Crystal & System & Functional & Remark & Height of the +2/+1 charge-state transition level above the valence band maximum of monoclinic HfO2 [eV] & Height of the +1/0 charge-state transition level above the valence band maximum of monoclinic HfO2 [eV] & Height of the 0/-1 charge-state transition level above the valence band maximum of monoclinic HfO2 [eV] & Height of the -1/-2 charge-state transition level above the valence band maximum of monoclinic HfO2 [eV] \\
\hline
V_O near the m-HfO2(001)/a-SiO2 interface & located in the monoclinic-phase HfO2, 5.9 Å off interface #1 & HISS & one site in one model; the same calculation in HSE06 missed its lab check & 4.14 & 4.69 & 6.19 & 6.38 \\